Computed values

According to RPBE, HfPtS2Se2(110) (space group Imm2) (15.8 Å film) has a calculated bandgap energy of 0.31 eV.
According to PET-OMAD-S (machine-learned potential), the (0001) surface of 4H-Cu (space group P63/mmc) (14.5 Å film) has a surface energy σ of 1.63 J/m2. Experimentally, Cu (Fm-3m) has a mean surface energy of 1.65 J/m² (solid-vapour).
At the DFT-PBEsol level, a neutral Al vacancy (site 1 of 2) in GaAl2P3 (space group P3m1) (24-atom cell, from the pure elements) shows an E_f of 4.87 eV.
At the PET-OMat-S (machine-learned potential) level, the point defect I_Se in TaMoS2Se2 (space group P-6m2) (1 in 8) (remark: doubtful: it includes the strain energy of another functional's geometry) shows an energy of substitution of 1.15 eV.
At the DFT-PBEsol level, LaBiOSe2 (space group P4/nmm) shows an average volume per atom of 24.5 Å³/atom.
According to r2SCAN+rVV10, the point defect Va_Co× in half-Heusler titanium cobalt antimonide (space group F-43m) (24-atom cell) has a net μ_spin per cell of 1 μ_B and a max. atomic spin moment m_s of 0.264 μ_B.
At the SevenNet-l3i5 (machine-learned potential) level, Ti2NbVO8 (space group Immm) shows an average volume per atom of 11.2 Å³/atom.
At the DFT (r2SCAN) level, the point defect C_N (next to 6 Ti) in ZrTi3Nb2N6 (space group P4/mmm) (16.7% C) shows an a-axis lattice constant of 3.102 Å, a length of lattice vector c of 13.10 Å, an average distance from the dopant site to its 6 nearest neighbors of 2.161 Å and a change in average atomic volume of 0.822 %.
According to GLLB-SC, an isolated sheet of W2SSe3 (space group P2/m) (1 layer) has a direction-averaged hole mass m_h (harmonic mean) of 0.445 m₀.
According to PBE+D3(BJ), a neutral Se vacancy in Sn2S2SeTe (space group P3m1) (24-atom cell) has an electronic DOS in a window of about ±0.4 eV centered on the Fermi energy of 0.283 states/eV per atom.
At the PET-OMAD-S (machine-learned potential) level, Cd2AsP3 (space group C2) shows an average volume per atom of 22.4 Å³/atom.
At the PW91 level, Zr2NC(11-20) (space group R-3m) (6.5 Å film) shows a surface energy σ of 3.04 J/m2.
According to DFT-PBEsol, the point defect Va_Cd× in cadmium(II) oxide (CdO) (space group Fm-3m) (32-atom cell) has a net μ_spin per cell of 2.027 μ_B and a max. atomic spin moment m_s of 0.135 μ_B.
At the DFT (r2SCAN) level, TaVC(11-20) (space group P3m1) (7.6 Å film) (remark: doubtful: it includes the strain energy of another functional's geometry) shows a surface energy σ of 3.51 J/m2.
At the DFT (r2SCAN) level, KLaTiO4(100) (space group P4/nmm) (3.8 Å film) shows an ionization energy of 5.54 eV.
According to DFT-PBEsol, ZrGa2-type TiAl2 has an electronic DOS in a window of about ±0.4 eV centered on the Fermi energy of 0.501 states/eV per atom.